## nitrogen-doped polar orthorhombic Hf₀.₅Zr₀.₅O₂ (space group Pca2_1), N on 3.12% of anion sites, compensating V_O on 1.56% of O sites, coherent with the (111) plane of the polar phase at -2% biaxial strain, in its own most stable orientation, one SQS supercell (Hf₁₆Zr₁₆O₆₁N₂)
HSE06 on r2SCAN+rVV10 geometries results
remark: not checked against measurements
shift of the highest occupied level from its position in the polar Pca2_1 film, using anion alignment: 0.02 eV
conduction band edge relative to that of the polar Pca21 film, with levels aligned at the anions: 0.00 eV

## vacancy-compensated Mg-doped ZrO₂ in the antipolar Pbca structure, 6.25% Mg on cation sites, 3.12% V_O on O sites, coherent with the (001) plane of the polar phase at 0% biaxial strain, in its own most stable orientation, one SQS supercell (Zr₃₀Mg₂O₆₂)
HSE06 on r2SCAN+rVV10 geometries results
remark: not checked against measurements; the polar phase is strongly distorted
shift of the highest occupied level from its position in the polar Pca2_1 film, using anion alignment: -0.13 eV
conduction band edge relative to that of the polar Pca21 film, with levels aligned at the anions: -0.28 eV

## polar Pca2₁ HfO₂ with cation-site fractions of 6.25% La and 6.25% Ta, coherent with the (001) plane of the polar phase at +2% biaxial strain, in its own most stable orientation, one SQS supercell (Hf₂₈La₂Ta₂O₆₄)
HSE06 on r2SCAN+rVV10 geometries results
remark: not checked against measurements
shift of the highest occupied level from its position in the polar Pca2_1 film, using anion alignment: 0.01 eV
conduction band edge relative to that of the polar Pca21 film, with levels aligned at the anions: 0.00 eV

## antipolar orthorhombic (Pbca) ZrO2 with La on 6.25% of the cation sites and Ta on 6.25% of the cation sites, clamped to the polar phase's (001) plane at -2% biaxial strain, in its own lowest orientation, one quasi-random Zr28La2Ta2O64 cell
HSE06 on r2SCAN+rVV10 geometries results
remark: not checked against measurements
shift of the highest occupied level from its position in the polar Pca2_1 film, using anion alignment: -0.08 eV
conduction band edge relative to that of the polar Pca21 film, with levels aligned at the anions: -0.22 eV

## erbium-doped HfO₂ in the polar Pca2_1 phase, Er on 6.25% of cation sites with compensating V_O on 1.56% of O sites, coherent with the (111) plane of the polar phase at 0% biaxial strain, in its own most stable orientation, one SQS supercell (Hf₃₀Er₂O₆₃)
HSE06 on r2SCAN+rVV10 geometries results
remark: not checked against measurements; 4f levels left out
shift of the highest occupied level from its position in the polar Pca2_1 film, using anion alignment: 0.00 eV
conduction band edge relative to that of the polar Pca21 film, with levels aligned at the anions: 0.00 eV

## vacancy-compensated Sr-doped HfO₂ in the antipolar Pbca structure, 3.12% Sr on cation sites, 1.56% V_O on O sites, coherent with the (001) plane of the polar phase at +2% biaxial strain, in its own most stable orientation, one SQS supercell (Hf₃₁SrO₆₃)
HSE06 on r2SCAN+rVV10 geometries results
remark: not checked against measurements
shift of the highest occupied level from its position in the polar Pca2_1 film, using anion alignment: -0.13 eV
conduction band edge relative to that of the polar Pca21 film, with levels aligned at the anions: 0.57 eV

## tetragonal (P42/nmc) HfO₂:La with La at a cation-site fraction of 6.25% and compensating V_O at an O-site fraction of 1.56%, coherent with the (001) plane of the polar phase at -3% biaxial strain, in its own most stable orientation, one SQS supercell (Hf₃₀La₂O₆₃)
HSE06 on r2SCAN+rVV10 geometries results
remark: not checked against measurements; the tetragonal cell is distorted, and is tetragonal only on average
shift of the highest occupied level from its position in the polar Pca2_1 film, using anion alignment: -0.04 eV
conduction band edge relative to that of the polar Pca21 film, with levels aligned at the anions: 0.48 eV

## tetragonal (P42/nmc) ZrO₂:Zn with Zn at a cation-site fraction of 3.12% and compensating V_O at an O-site fraction of 1.56%, coherent with the (001) plane of the polar phase at 0% biaxial strain, in its own most stable orientation, one SQS supercell (Zr₃₁ZnO₆₃)
HSE06 on r2SCAN+rVV10 geometries results
remark: not checked against measurements
shift of the highest occupied level from its position in the polar Pca2_1 film, using anion alignment: -0.20 eV
conduction band edge relative to that of the polar Pca21 film, with levels aligned at the anions: 0.30 eV

## polar orthorhombic (Pca21) HfO2 with Gd on 6.25% of the cation sites and compensating vacancies on 1.56% of the O sites, clamped to the polar phase's (001) plane at -1% biaxial strain, in its own lowest orientation, one quasi-random Hf30Gd2O63 cell
HSE06 on r2SCAN+rVV10 geometries results
remark: not checked against measurements; 4f levels left out
shift of the highest occupied level from its position in the polar Pca2_1 film, using anion alignment: 0.00 eV
conduction band edge relative to that of the polar Pca21 film, with levels aligned at the anions: 0.00 eV